Simulation summary

r²SCAN+D3(BJ) gives lithium platinate in C2/m, monoclinic (at 10 GPa) a volume of 8.5 Å³/atom.